K₆Mg₂O₅ in C2/m, #12 | r2SCAN shifted to the HSE06 gap | direct absorption onset at α = 1 μm⁻¹ 3.48 eV | computed absorption onset relative to the band gap 0.38 eV | direct absorption onset at α = 10 μm⁻¹ 4.11 eV | coefficient of direct absorption for 589 nm light 0.00 per μm | ideal solar cell efficiency η (thickness L = 0.5 μm, direct absorption) 1.3 %
Y₂Cr₃O₁₂ in Fddd, #70 | r2SCAN shifted to the HSE06 gap | direct absorption onset at α = 1 μm⁻¹ 3.45 eV | computed absorption onset relative to the band gap 0.10 eV | direct absorption onset at α = 10 μm⁻¹ 4.00 eV | coefficient of direct absorption for 589 nm light 0.00 per μm | ideal solar cell efficiency η (thickness L = 0.5 μm, direct absorption) 1.4 %
Fr₂AgCoF₆ in Immm, #71 | r2SCAN+U shifted to the HSE06 gap | direct absorption onset at α = 1 μm⁻¹ 2.89 eV | computed absorption onset relative to the band gap 0.03 eV | direct absorption onset at α = 10 μm⁻¹ 2.95 eV | coefficient of direct absorption for 589 nm light 0.00 per μm | ideal solar cell efficiency η (thickness L = 0.5 μm, direct absorption) 5.3 %
GaHfSbO6 in P42nm | r2SCAN shifted to the HSE06 gap | direct absorption onset at α = 1 μm⁻¹ 4.97 eV | computed absorption onset relative to the band gap 0.65 eV | direct absorption onset at α = 10 μm⁻¹ 5.76 eV | coefficient of direct absorption for 589 nm light 0.00 per μm | ideal solar cell efficiency η (thickness L = 0.5 μm, direct absorption) 0.0 %
Cs₃KF₄ in Cmmm, #65 | r2SCAN shifted to the HSE06 gap | direct absorption onset at α = 1 μm⁻¹ 7.68 eV | computed absorption onset relative to the band gap 0.51 eV | direct absorption onset at α = 10 μm⁻¹ 8.39 eV | coefficient of direct absorption for 589 nm light 0.00 per μm | ideal solar cell efficiency η (thickness L = 0.5 μm, direct absorption) 0.0 %
BaSr₄U₃O₁₄ in Cmce, #64 | r2SCAN shifted to the HSE06 gap | direct absorption onset at α = 1 μm⁻¹ 4.40 eV | computed absorption onset relative to the band gap 0.42 eV | direct absorption onset at α = 10 μm⁻¹ 4.90 eV | coefficient of direct absorption for 589 nm light 0.00 per μm | ideal solar cell efficiency η (thickness L = 0.5 μm, direct absorption) 0.0 %
BaSrZnS₃ in Pnma, #62 | r2SCAN+rVV10 shifted to the HSE06 gap | direct absorption onset at α = 1 μm⁻¹ 3.71 eV | computed absorption onset relative to the band gap 0.56 eV | direct absorption onset at α = 10 μm⁻¹ 4.18 eV | coefficient of direct absorption for 589 nm light 0.00 per μm | ideal solar cell efficiency η (thickness L = 0.5 μm, direct absorption) 0.7 %
CeNiV2O8 in P-3m1 | r2SCAN+U shifted to the HSE06 gap | direct absorption onset at α = 1 μm⁻¹ 3.27 eV | computed absorption onset relative to the band gap 0.19 eV | direct absorption onset at α = 10 μm⁻¹ 3.70 eV | coefficient of direct absorption for 589 nm light 0.00 per μm | ideal solar cell efficiency η (thickness L = 0.5 μm, direct absorption) 2.3 %
BiNbO₄ in C2/c, #15 | r2SCAN shifted to the HSE06 gap with spin–orbit coupling | direct absorption onset at α = 1 μm⁻¹ 3.30 eV | computed absorption onset relative to the band gap 0.18 eV | direct absorption onset at α = 10 μm⁻¹ 3.49 eV | coefficient of direct absorption for 589 nm light 0.00 per μm | ideal solar cell efficiency η (thickness L = 0.5 μm, direct absorption) 2.1 %
Ba3PuZr2O9 in P-3m1 | r2SCAN shifted to the HSE06 gap | direct absorption onset at α = 1 μm⁻¹ 4.90 eV | computed absorption onset relative to the band gap 1.15 eV | direct absorption onset at α = 10 μm⁻¹ 5.35 eV | coefficient of direct absorption for 589 nm light 0.00 per μm | ideal solar cell efficiency η (thickness L = 0.5 μm, direct absorption) 0.1 %
NaBaIrF6 in P312 | r2SCAN shifted to the HSE06 gap | direct absorption onset at α = 1 μm⁻¹ 4.79 eV | computed absorption onset relative to the band gap 0.06 eV | direct absorption onset at α = 10 μm⁻¹ 7.55 eV | coefficient of direct absorption for 589 nm light 0.00 per μm | ideal solar cell efficiency η (thickness L = 0.5 μm, direct absorption) 0.0 %
BaPb(SO₄)₂ in Pmc2₁, #26 | r2SCAN shifted to the HSE06 gap | direct absorption onset at α = 1 μm⁻¹ 6.31 eV | computed absorption onset relative to the band gap 0.23 eV | direct absorption onset at α = 10 μm⁻¹ 6.74 eV | coefficient of direct absorption for 589 nm light 0.00 per μm | ideal solar cell efficiency η (thickness L = 0.5 μm, direct absorption) 0.0 %
Li₄Ni₂OF₇ in Cm, #8 | r2SCAN+U shifted to the HSE06 gap | direct absorption onset at α = 1 μm⁻¹ 3.16 eV | computed absorption onset relative to the band gap 0.20 eV | direct absorption onset at α = 10 μm⁻¹ 3.58 eV | coefficient of direct absorption for 589 nm light 0.00 per μm | ideal solar cell efficiency η (thickness L = 0.5 μm, direct absorption) 3.4 %
SnGe(PO4)2 in C2/m | r2SCAN shifted to the HSE06 gap | direct absorption onset at α = 1 μm⁻¹ 5.54 eV | computed absorption onset relative to the band gap 0.25 eV | direct absorption onset at α = 10 μm⁻¹ 5.62 eV | coefficient of direct absorption for 589 nm light 0.00 per μm | ideal solar cell efficiency η (thickness L = 0.5 μm, direct absorption) 0.0 %
CaGa₂Cl₈ in C2/m, #12 | r2SCAN+rVV10 shifted to the HSE06 gap | direct absorption onset at α = 1 μm⁻¹ 5.71 eV | computed absorption onset relative to the band gap 0.08 eV | direct absorption onset at α = 10 μm⁻¹ 6.39 eV | coefficient of direct absorption for 589 nm light 0.00 per μm | ideal solar cell efficiency η (thickness L = 0.5 μm, direct absorption) 0.0 %
CrRuF₆ in R3̄, #148 | r2SCAN+U shifted to the HSE06 gap | direct absorption onset at α = 1 μm⁻¹ 2.77 eV | computed absorption onset relative to the band gap 0.06 eV | direct absorption onset at α = 10 μm⁻¹ 3.93 eV | coefficient of direct absorption for 589 nm light 0.00 per μm | ideal solar cell efficiency η (thickness L = 0.5 μm, direct absorption) 4.5 %
C24H26Cl2N4O12 in P2/c | r2SCAN+rVV10 shifted to the HSE06 gap | direct absorption onset at α = 1 μm⁻¹ 3.69 eV | computed absorption onset relative to the band gap 0.02 eV | direct absorption onset at α = 10 μm⁻¹ 3.76 eV | coefficient of direct absorption for 589 nm light 0.00 per μm | ideal solar cell efficiency η (thickness L = 0.5 μm, direct absorption) 0.6 %
RbNaCdCl₄ in P2₁/m, #11 | r2SCAN+rVV10 shifted to the HSE06 gap | direct absorption onset at α = 1 μm⁻¹ 5.24 eV | computed absorption onset relative to the band gap 0.07 eV | direct absorption onset at α = 10 μm⁻¹ 5.86 eV | coefficient of direct absorption for 589 nm light 0.00 per μm | ideal solar cell efficiency η (thickness L = 0.5 μm, direct absorption) 0.0 %
Pb₂MgWO₆ in Pnma, #62 | r2SCAN shifted to the HSE06 gap | direct absorption onset at α = 1 μm⁻¹ 3.94 eV | computed absorption onset relative to the band gap 0.48 eV | direct absorption onset at α = 10 μm⁻¹ 4.34 eV | coefficient of direct absorption for 589 nm light 0.00 per μm | ideal solar cell efficiency η (thickness L = 0.5 μm, direct absorption) 0.2 %
Cs₂Cu(CO₃)₂ in Fdd2, #43 | r2SCAN shifted to the HSE06 gap | direct absorption onset at α = 1 μm⁻¹ 3.68 eV | computed absorption onset relative to the band gap 0.06 eV | direct absorption onset at α = 10 μm⁻¹ 3.68 eV | coefficient of direct absorption for 589 nm light 0.00 per μm | ideal solar cell efficiency η (thickness L = 0.5 μm, direct absorption) 0.5 %
MgMnTeO6 in P312 | r2SCAN+U shifted to the HSE06 gap | direct absorption onset at α = 1 μm⁻¹ 4.14 eV | computed absorption onset relative to the band gap 0.27 eV | direct absorption onset at α = 10 μm⁻¹ 4.35 eV | coefficient of direct absorption for 589 nm light 0.00 per μm | ideal solar cell efficiency η (thickness L = 0.5 μm, direct absorption) 0.0 %
CSO₃ClF₃ in P2₁/c, #14 | r2SCAN+rVV10 shifted to the HSE06 gap | direct absorption onset at α = 1 μm⁻¹ 6.64 eV | computed absorption onset relative to the band gap 0.03 eV | direct absorption onset at α = 10 μm⁻¹ 7.40 eV | coefficient of direct absorption for 589 nm light 0.00 per μm | ideal solar cell efficiency η (thickness L = 0.5 μm, direct absorption) 0.0 %
Cs₂HgBr₄ in Pnma, #62 | r2SCAN+rVV10 shifted to the HSE06 gap | direct absorption onset at α = 1 μm⁻¹ 3.55 eV | computed absorption onset relative to the band gap 0.03 eV | direct absorption onset at α = 10 μm⁻¹ 3.93 eV | coefficient of direct absorption for 589 nm light 0.00 per μm | ideal solar cell efficiency η (thickness L = 0.5 μm, direct absorption) 1.1 %
SeOF in P1, #1 | r2SCAN+rVV10 shifted to the HSE06 gap | direct absorption onset at α = 1 μm⁻¹ 3.79 eV | computed absorption onset relative to the band gap 0.50 eV | direct absorption onset at α = 10 μm⁻¹ 3.85 eV | coefficient of direct absorption for 589 nm light 0.00 per μm | ideal solar cell efficiency η (thickness L = 0.5 μm, direct absorption) 0.2 %
Tl₂Ti₄O₉ in C2/m, #12 | r2SCAN shifted to the HSE06 gap | direct absorption onset at α = 1 μm⁻¹ 4.22 eV | computed absorption onset relative to the band gap 0.27 eV | direct absorption onset at α = 10 μm⁻¹ 4.46 eV | coefficient of direct absorption for 589 nm light 0.00 per μm | ideal solar cell efficiency η (thickness L = 0.5 μm, direct absorption) 0.0 %
C₉H₁₀HoNO₉ in P1̄, #2 | r2SCAN+rVV10 shifted to the HSE06 gap (remark: 4f levels left out) | direct absorption onset at α = 1 μm⁻¹ 3.75 eV | computed absorption onset relative to the band gap 0.02 eV | direct absorption onset at α = 10 μm⁻¹ 3.79 eV | coefficient of direct absorption for 589 nm light 0.00 per μm | ideal solar cell efficiency η (thickness L = 0.5 μm, direct absorption) 0.4 %
Sr₂CaWO₆ in I4/m, #87 | r2SCAN shifted to the HSE06 gap | direct absorption onset at α = 1 μm⁻¹ 4.82 eV | computed absorption onset relative to the band gap 0.27 eV | direct absorption onset at α = 10 μm⁻¹ 5.00 eV | coefficient of direct absorption for 589 nm light 0.00 per μm | ideal solar cell efficiency η (thickness L = 0.5 μm, direct absorption) 0.0 %
NaAlH₄ in I4₁/a, #88 | r2SCAN shifted to the HSE06 gap | direct absorption onset at α = 1 μm⁻¹ 6.14 eV | computed absorption onset relative to the band gap 0.34 eV | direct absorption onset at α = 10 μm⁻¹ 6.39 eV | coefficient of direct absorption for 589 nm light 0.00 per μm | ideal solar cell efficiency η (thickness L = 0.5 μm, direct absorption) 0.0 %
kalsilite KAlSiO₄ in P31c, #159 | r2SCAN shifted to the HSE06 gap | direct absorption onset at α = 1 μm⁻¹ 7.82 eV | computed absorption onset relative to the band gap 1.48 eV | direct absorption onset at α = 10 μm⁻¹ 8.25 eV | coefficient of direct absorption for 589 nm light 0.00 per μm | ideal solar cell efficiency η (thickness L = 0.5 μm, direct absorption) 0.0 %
C₄H₁₂N₁₄O₂ in P2₁/c, #14 | r2SCAN+rVV10 shifted to the HSE06 gap | direct absorption onset at α = 1 μm⁻¹ 4.62 eV | computed absorption onset relative to the band gap 0.18 eV | direct absorption onset at α = 10 μm⁻¹ 4.62 eV | coefficient of direct absorption for 589 nm light 0.00 per μm | ideal solar cell efficiency η (thickness L = 0.5 μm, direct absorption) 0.0 %
FrLa(CO3)2 in C2/c | r2SCAN shifted to the HSE06 gap | direct absorption onset at α = 1 μm⁻¹ 6.28 eV | computed absorption onset relative to the band gap 0.27 eV | direct absorption onset at α = 10 μm⁻¹ 6.76 eV | coefficient of direct absorption for 589 nm light 0.00 per μm | ideal solar cell efficiency η (thickness L = 0.5 μm, direct absorption) 0.0 %
Zn2FeCr3O8 in R-3m | r2SCAN+U shifted to the HSE06 gap | direct absorption onset at α = 1 μm⁻¹ 3.49 eV | computed absorption onset relative to the band gap 0.11 eV | direct absorption onset at α = 10 μm⁻¹ 4.54 eV | coefficient of direct absorption for 589 nm light 0.00 per μm | ideal solar cell efficiency η (thickness L = 0.5 μm, direct absorption) 1.3 %